Computed values

An O atom (bonded to 1 In, 1 Ga and 2 Zn at 1.93 to 2.19 Å) in amorphous InGaZnO₄ generated with a cooling rate of 270 K/ps (defect-free, melt-quenched sample 6) was studied in HSE06 on r2SCAN geometries (remark: such values missed their lab check; a learned potential made the glass), where its C_Q (e²qQ/h) of ¹⁷O equals -3.06 MHz.